crystal & space group & system & functional & result \\
\hline
ZrNbGa₄ & F4̄3m, cubic & - & HSE06 & calculated band gap 0.0 eV \\
BaPbHf₂O₆ & Imm2, orthorhombic & - & r2SCAN & hole mass (harmonic mean over directions) 1.194 m_e \\
La₄NiPt₃Si₄ & C2, monoclinic & P = 0.5 GPa & r2SCAN & lowest optical phonon at the zone centre (negative if imaginary) 65.66 cm⁻¹ \\
Cu₃S₂ & R32, rhombohedral & - & PET-MAD-S 1.6 (machine-learned potential) & volume 15 Å³ per atom \\